Calculated properties

| Crystal | Space group | Theory | Result |
|---|---|---|---|
| Sr$_{4}$Bi$_{2}$N | #65 | r2SCAN+rVV10 | quadrupole coupling size (N) 0.686 MHz; highest NQR line (N) 0.585 MHz |
| Mg$_{3}$Al$_{4}$Ge$_{2}$ | #189 | DFT-r2SCAN | quadrupole coupling size (Ge) 6.85 MHz; highest NQR line (Ge) 1.14 MHz |
| Ba$_{2}$CaPuO$_{6}$ | #12 | r2SCAN+U | quadrupole coupling size (Ca) 0.609 MHz; highest NQR line (Ca) 0.128 MHz |
| PbAcO$_{2}$I | #11 | r2SCAN+rVV10 | quadrupole coupling size (I) 91.8 MHz; highest NQR line (I) 24.3 MHz |
| NaCu2HgF8 | I422 | DFT-r2SCAN | quadrupole coupling size (Cu) 99.7 MHz; highest NQR line (Cu) 49.9 MHz; field gradient Vzz (F) 14.5 ×10²¹ V/m²; field gradient's asymmetry (F) 0.41 |
| LaMgZn11 | C2/m | DFT-r2SCAN | quadrupole coupling size (Mg) 3.13 MHz; highest NQR line (Mg) 0.930 MHz |
| NaRh$_{2}$GeAs | #107 | DFT-r2SCAN | quadrupole coupling size (As) 29.1 MHz; highest NQR line (As) 14.6 MHz |
| C$_{22}$H$_{28}$CoN$_{2}$O$_{10}$ | #2 | r2SCAN+rVV10 | quadrupole coupling size (Co) 123 MHz; highest NQR line (Co) 25.9 MHz |
| barium hypophosphite | #68 | r2SCAN+rVV10 | quadrupole coupling size (O) 4.81 MHz; highest NQR line (O) 1.44 MHz |
| KPbBiCl$_{6}$ | #163 | r2SCAN+rVV10 | quadrupole coupling size (Cl) 14.7 MHz; highest NQR line (Cl) 8.40 MHz |
| RbKCo2Br6 | C2/c | r2SCAN+U+rVV10 | quadrupole coupling size (K) 0.919 MHz; highest NQR line (K) 0.461 MHz; field gradient Vzz (Co) 0.43 ×10²¹ V/m²; field gradient's asymmetry (Co) 0.30; quadrupole coupling size (Co) 4.38 MHz; highest NQR line (Co) 0.931 MHz |
| LaIrSb | #109 | r2SCAN+rVV10 | quadrupole coupling size (Sb) 29.4 MHz; highest NQR line (Sb) 7.88 MHz |
| Ba$_{2}$Ni | #136 | DFT-r2SCAN | quadrupole coupling size (Ni) 4.16 MHz; highest NQR line (Ni) 2.18 MHz |
| NaHgScBr6 | P-31c | r2SCAN+rVV10 | quadrupole coupling size (Sc) 1.24 MHz; highest NQR line (Sc) 0.265 MHz; field gradient Vzz (Br) -17.9 ×10²¹ V/m²; field gradient's asymmetry (Br) 0.38; quadrupole coupling size (Br) 134 MHz; highest NQR line (Br) 68.5 MHz |
| SrZnIn3 | Cmcm | DFT-r2SCAN | quadrupole coupling size (Zn) 7.45 MHz; highest NQR line (Zn) 2.23 MHz |
| Pd$_{3}$GaSb | #11 | DFT-r2SCAN | quadrupole coupling size (Sb) 132 MHz; highest NQR line (Sb) 35.5 MHz |
| C$_{9}$H$_{8}$OS | #19 | r2SCAN+rVV10 | quadrupole coupling size (S) 31.8 MHz; highest NQR line (S) 16.1 MHz |
| SrCa$_{2}$N | #166 | r2SCAN+rVV10 | quadrupole coupling size (Ca) 1.09 MHz; highest NQR line (Ca) 0.234 MHz; field gradient Vzz (N) 1.32 ×10²¹ V/m²; field gradient's asymmetry (N) 0.00; quadrupole coupling size (N) 0.652 MHz; highest NQR line (N) 0.489 MHz |
| Ti2NbNi2Zn2 | R-3m | DFT-r2SCAN | quadrupole coupling size (Nb) 49.5 MHz; highest NQR line (Nb) 8.25 MHz; field gradient Vzz (Ni) -2.06 ×10²¹ V/m²; field gradient's asymmetry (Ni) 0.00; quadrupole coupling size (Ni) 8.06 MHz; highest NQR line (Ni) 4.03 MHz |
| Mg$_{3}$Ag$_{3}$Zn$_{2}$Ga | #189 | DFT-r2SCAN | quadrupole coupling size (Ga) 12.4 MHz; highest NQR line (Ga) 6.18 MHz |
| Pt$_{5}$InSb | #123 | DFT-r2SCAN | quadrupole coupling size (Sb) 22.6 MHz; highest NQR line (Sb) 6.77 MHz |
| MgVRh | I4/mmm | DFT-r2SCAN | quadrupole coupling size (V) 0.601 MHz; highest NQR line (V) 0.129 MHz; field gradient Vzz (Rh) -5.56 ×10²¹ V/m²; field gradient's asymmetry (Rh) 0.00 |
| CaRu$_{2}$CP | #63 | DFT-r2SCAN | quadrupole coupling size (Ru) 83.1 MHz; highest NQR line (Ru) 22.4 MHz; field gradient Vzz (C) -3.07 ×10²¹ V/m²; field gradient's asymmetry (C) 0.42; field gradient Vzz (P) -0.96 ×10²¹ V/m²; field gradient's asymmetry (P) 0.48 |
| TaNbAu | #11 | DFT-r2SCAN | quadrupole coupling size (Nb) 30.9 MHz; highest NQR line (Nb) 5.14 MHz |